Computed values

Within PBEsol (partly with r2SCAN force constants) + T-matrix and Boltzmann transport, Hf on Ga's site in wurtzite GaN (P63mc) (charge +1, no free-carrier scattering, 1e20 defects/cm³) (remark: the same calculation in r2SCAN missed its lab check on dopants that give free carriers; the defect's scattering is probably a little low; from a small supercell, whose images affect the defect strongly) is found to have an average phonon-defect scattering rate at 1 THz due to force-constant changes only of 0.077 ns⁻¹, an average phonon-defect scattering rate at 1.5 THz due to force-constant changes only of 0.40 ns⁻¹, an average phonon-defect scattering rate at 2 THz due to force-constant changes only of 1.3 ns⁻¹, an average phonon-defect scattering rate at 3 THz due to force-constant changes only of 7.9 ns⁻¹, an average phonon-defect scattering rate at 4 THz due to force-constant changes only of 29 ns⁻¹ and an average phonon-defect scattering rate at 6 THz due to force-constant changes only of 12 ns⁻¹. Within RPBE//rev-vdW-DF2, CH₂CH(CH)O on Rh(211) (remark: the same calculation in rev-vdW-DF2 missed its lab check) is found to have a formation energy taking CH₄(g), H₂O(g) and H₂(g) as reference states of 4.76 eV. (cyclopentadienyl)tris(dimethylamido)hafnium adsorbed on a full inhibitor layer of butyl(dimethylamino)dimethylsilane (bound by SiMe2(nBu)(NMe2) → SiC8H20N* + ½ H2; 2.0 per nm²), less one molecule per cell, on bare tungsten(110) (cell footprint 1.48 nm²) was studied in r2SCAN+rVV10 (remark: it binds more strongly between the inhibitors), where its d(H_ads–W_surf), shortest equals 3.07 angstrom, its Hf height of the precursor above the pristine layer's top heavy atom equals 1.4 angstrom and its q_Bader of the adsorbed molecule equals -0.03 e. Within transition-state theory on HSE06-D3(BJ)//r2SCAN+rVV10, the reaction O-H* + MoO2Cl2 → O-MoO2Cl* + HCl at a full inhibitor layer of 1-octanethiol (bound by OctSH + OH* → C8H17S* + H2O; 4.5 per nm²) on amorphous Al₂O₃ with 7.2 OH/nm² (surface cell area 1.11 nm², p = 10 Pa) (remark: not checked against measurements; an unconfirmed saddle; one patch of a glass that a learned potential made; the separated products may be too high; the slab has a lower form; with estimated vibrations) is found to have a log10 of the net rate per site in s⁻¹ at 250 °C, ignoring competing reactions of -10.4, a log10 of the net rate per site in s⁻¹ at 400 °C, ignoring competing reactions of -8.1 and a log10 of the net rate per site in s⁻¹ at 550 °C, ignoring competing reactions of -6.6. Within ωB97M-V without VV10//ωB97X-D3(BJ), gaseous Ti(NEtMe)4 (name: tetrakis(ethylmethylamido)titanium) is found to have an electric dipole moment of 0.11 D. Within r2SCAN meta-GGA, V_Si in CaSi (calcium monosilicide) (Cmcm, No. 63) (remark: this method missed its lab check on diffusion in compounds; a lower path may exist; uses lower magnetic states in which it wasn't relaxed) is found to have an energy barrier for migration in the a direction, Em of 3.56 eV, a diffusion activation energy Q along the a axis, defect formation plus migration, stoichiometric composition at 300 °C of 4.97 eV, a b-axis migration barrier of 3.56 eV and a b-axis diffusion activation energy, E_f + Em, stoichiometric crystal at 300 °C of 4.97 eV. gaseous NbMe3 (name: trimethylniobium) was studied in ωB97M-V//ωB97X-D3(BJ), where its Nb 4d weight in the hole orbital created by vertical ionization equals 91 %, its H 1s weight in the hole orbital created by vertical ionization equals 6 % and its r_rms (ionized orbital, vertical ionization) equals 1.3 angstrom. Within PBE0-D3(BJ), the gas-phase reaction TaF5(NMe3) → TaF5 + NMe3 (remark: not checked against measurements) is found to have a bond strength as the dissociation enthalpy at T = 298 K of 125.4 kJ mol⁻¹ and a reaction entropy ΔSr (298 K, 1 bar) of 156 J/(mol K). Within r2SCAN+rVV10, the etch step (*Si)2(*SiH)CH + F2(g) → (*Si)2CHF + *SiHF (F2 breaking the C-Si dimer bond; C in place of the reacting Si atom) on H-terminated Si(100)-(2×1) (one H per dimer atom) (computational cell spanning 1.18 nm² in the surface plane) (remark: the product probably lies well above its usual form) is found to have a d(C–F) of the new bond in the product of 1.43 angstrom and a d(Si–F) of the new bond in the product of 1.63 angstrom. Within optB88-vdW on rev-vdW-DF2 geometries, an ordered monolayer of the thiol C4H10S (R-SH → RS* + H*, R = butyl, H* on a surface anion) on bare wurtzite ZnO(10-10) (3.98 molecules per nm², 2 per cell) (remark: this kind of calculation missed its lab check; such changes were mostly too negative) is found to have a WF shift vs. uncoated substrate (flat-band vacuum-level step) of -0.69 eV. A Cl atom (bonded to Mo, and to Ir of the surface; Cl-Mo 2.41 Å, Cl-surface Ir 2.39 Å; one of 2 alike) of intact adsorbed MoCl5 on bare Ir(111) (coverage 0.98 per nm²) was studied in r2SCAN ΔSCF on r2SCAN+rVV10 geometries (remark: not checked against measurements; may be in another magnetic state), where its Cl 2p3/2 core-electron binding energy shift (ΔCEBE) relative to Cl bound to H in an isolated HCl molecule once the adsorbate-free substrate's work function is added equals -3.72 eV, its ΔBE_initial(Cl 2p3/2) vs. Cl bonded to H in HCl(g), with Φ of the adsorbate-free surface added equals 1.06 eV and its final-state contribution to the Cl 2p3/2 core-level shift relative to Cl bonded to H in gas-phase HCl, with the work function of the adsorbate-free surface added equals -4.78 eV. Within transition-state theory on r2SCAN+rVV10, bis(acetylacetonato)dioxomolybdenum adsorbed on a full inhibitor layer of acetic acid (bound by AcOH → C2H3O* + O* + ½ H2; 3.9 per nm²) on bare molybdenum(110) (surface cell area 1.54 nm², p = 10 Pa) (remark: not checked against measurements; with estimated vibrations) is found to have a log10(equilibrium coverage) of the molecularly adsorbed species at 250 °C, as a fraction of sites and with reactions neglected of 0.0. Within transition-state theory on optB88-vdW//r2SCAN+rVV10, the reaction OH* + imidazole → N2C3H3* + H2O on amorphous SiO₂ with 4.1 OH/nm² (surface cell area 1.45 nm², p = 10 Pa) (remark: r2SCAN+rVV10 missed its lab check on sticking probabilities; one patch of a glass that a learned potential made; the reference surface relaxed to a lower form; the slab has a lower form) is found to have a log10(k_−1/s⁻¹) for the reverse step at 250 °C of 8.9 and a log10 γ (γ = reaction probability per collision) at 250 °C of -12.2. An O atom (bonded to 3 In and 1 Zn; 2.88 Å from the defect) at an O vacancy (charge 0; the missing O was bonded to 2 In and 1 Ga; nearest metals In at 1.6 Å, In at 1.8 Å, Ga at 2.8 Å, In at 3.2 Å and In at 3.9 Å) in a-InGaZnO (In:Ga:Zn = 4:1:1) was studied in LAK on r2SCAN geometries (remark: such values missed their lab check; a learned potential made the glass; includes a lasting rearrangement of the glass), where its NQCC C_Q for ¹⁷O equals 2.80 MHz. Within r2SCAN + dilute-defect thermodynamics, AlZr (Cmcm, No. 63) (Zr excess of 0.2 at.%) (remark: this method missed its lab check on diffusion in compounds; a lower path may exist) is found to have an effective activation energy for divacancy-mediated diffusion along the c axis at 300 °C (formation + migration) of 5.56 eV. Cu-Al divacancy in CuAl2 (I4/mcm) was studied in RPBE (remark: not checked against measurements), where its Eb (positive means attraction) for Al vacancy and Cu vacancy equals 0.05 eV. the P63mc phase of ZnO incorporating 1.2×10²¹ In atoms per cm³ in place of 2.78% of its Zn atoms (non-SOC calculation, ordered array of neutral impurities, host at its undoped r2SCAN lattice constants) was studied in HSE06 on r2SCAN geometries (remark: this method missed its lab check), where its theoretical doping-induced band gap change between the host-like band edges equals -0.242 eV. The Hᵢ-Nᵢ associate in AlN (aluminium nitride) (charge 0, atom: N with 1 H at 1.03 Å, 1 N at 1.46 Å and 2 Al at 1.81 to 1.87 Å, part of the defect) was studied in r2SCAN meta-GGA, where its ground-state partial charge on nitrogen from Bader analysis equals -1.27 e and its defect-induced change in the Bader charge on nitrogen equals 1.13 e. Within HSE06 hybrid DFT, fluorine incorporated in place of oxygen in the amorphous InGaZnO₄ network (original site bonds O–Ga 1.84 Å, O–Zn 1.96 Å, O–In 2.19 Å, EF = E_CBM, chemical potentials from ½F₂ and ½O₂) (remark: a learned potential made the glass; not checked against measurements; one site in one model) is found to have a defect formation energy E^f[X^q] for q = +1 of -0.99 eV and a defect formation energy E^f[X^q] for q = -1 of 1.56 eV. Within scalar-relativistic PBE0, an isolated neutral S–Ar atom pair (lowest-energy electronic solution found, vs. two non-interacting atoms) (remark: not checked against measurements) is found to have a two-body interaction energy at 0.15 Å separation of 10223.1 eV, a two-body interaction energy at 0.2 Å separation of 5873.1 eV, a two-body interaction energy at 0.25 Å separation of 3715.3 eV, a two-body interaction energy at 0.3 Å separation of 2556.7 eV, a two-body interaction energy at 0.35 Å separation of 1817.6 eV and a two-body interaction energy at 0.4 Å separation of 1288.5 eV. Within r2SCAN-D4//ωB97X-D3(BJ), the gas-phase dissociation SiCl2(PH3) → SiCl(PH3) + Cl (remark: not checked against measurements) is found to have a bond dissociation energy at 0 K of 4.03 eV. Within PBE0-D3(BJ)//ωB97X-D3(BJ), the gas-phase abstraction Ir(acac)(CO)2 + H → Ir(CH3C(O)CHC(CH2)O)(CO)2 + H2 (acac: acetylacetonate) (remark: the same calculation in ωB97M-V missed its lab check on transition metals' reaction enthalpies) is found to have an enthalpy change of the reaction at 298 K of -36.5 kJ mol⁻¹. Within HSE06 hybrid DFT, an Al atom (bonded to 3 O at 1.75 to 1.85 Å and 1 Al at 2.66 Å; 1.7 Å from the defect's centre; 4.6 Å into the amorphous Al2O3 from the interface at the Ga face (0001) of Al0.25Ga0.75N) at an O vacancy (charge 0; 4.8 Å into the amorphous Al2O3 from the interface at the Ga face (0001) of Al0.25Ga0.75N) in a stack of (0001) Al₀.₂₅Ga₀.₇₅N capped with Al₂O₃ (remark: one small model of the interface; the glass has partly ordered; atoms move off their sites) is found to have a ground-state intrinsic atomic orbital charge q_IAO of Al of 0.95 e. Within B3LYP-D4/C-PCM, the aqueous cleavage of the Si-C bond of Si(OH)3-C≡CH (a cluster model of a low-k film, as made or after a plasma) by water (associative mechanism, in pure water, 3 extra water molecules treated explicitly) (remark: this method missed its lab check) is found to have a G(top) − G(bottom) at 25 °C for the two points that set the ωB97M-V barrier of 126.1 kJ mol⁻¹. Mgᵢ in ordered Hf₀.₅Zr₀.₅O₂ (P1̄, No. 2) (alloy with an ordered atomic arrangement) was studied in HSE06 hybrid DFT, where its closest magnesium–oxygen distance, charge state +2 equals 1.89 angstrom, its closest magnesium–oxygen distance, charge state +1 equals 1.92 angstrom and its closest magnesium–oxygen distance, charge state 0 equals 1.93 angstrom. H₂O* + Br* → HBr* + OH* on Si-terminated tetragonal MoSi₂(112) was studied in rev-vdW-DF2 (remark: not checked against measurements), where its reaction energy with each species adsorbed separately equals 0.36 eV. Within one-shot HSE06 on r2SCAN+rVV10 orbitals and geometries, a freestanding ZrO₂ membrane with (112) faces and 8 cation layers, derived from the tetragonal P42/nmc polymorph (indexing cell 3.6 Å × 3.6 Å × 5.2 Å, H₂O uptake of 4 per 37 Å² per side) (remark: not checked against measurements; it may have no barrier to the lower form; sensitive to the arrangement of H; only metastable) is found to have an ionisation energy minus that of the adsorbate-free film (taken from the bulk valence band edge, mean of both sides) of 0.10 eV. Within B3LYP-D4/C-PCM, the transition state in the aqueous cleavage of the Ga-O bond of Ga(OH)2(H2O)-OGa(OH)2(H2O) (a cluster model of Ga2O3) by OH⁻ (3 further explicit waters, etchant at 1 mol/L, hydrolysis; at this point: Ga-O breaks) is found to have a Ga–O distance to the leaving group of 2.676 angstrom and an imag. freq. (abs. value) of 78 cm-1. the reaction OH* → H* + O* on Si-terminated C49-TiSi2(021) (axes a < c < b) was studied in rev-vdW-DF2 (remark: this method missed its lab check), where its Ea from the adsorbed reactant equals 0.85 eV. Tricarbonyl(trimethylenemethane)ruthenium adsorbed on a full inhibitor layer of pyridine (bound by pyridine + H* → C5H6N*; 1.4 per nm²), less one molecule per cell, on amorphous TiO₂ with 4.1 OH/nm² (cell footprint 1.46 nm²) was studied in r2SCAN+rVV10 (remark: one patch of a glass that a learned potential made), where its d(O_ads–Ti_surf), shortest equals 2.93 angstrom, its Ru height of the precursor above the pristine layer's top heavy atom equals 2.3 angstrom and its q_Bader of the adsorbed molecule equals 0.00 e. aqueous [Zn(NO2)(H2O)4]⁺ (distorted octahedral, singlet, ligand bound by 2 O; ligand, in any protonation state: nitrite) was studied in B3LYP-D4/C-PCM with no outer waters, where its O-H bond distance (most positive H) equals 0.972 angstrom, its zero-point energy equals 283.2 kJ mol⁻¹ and its co-ordination number of the zinc centre equals 6. the reaction Al(CH3CH(CH2)CH3)2(CH3)* → Al(CH3CH(CH2)CH3)2* + CH3* on Al-terminated Al3Ta(110) was studied in RPBE//rev-vdW-DF2, where its transition-state energy relative to the gas-phase reactant equals 0.46 eV.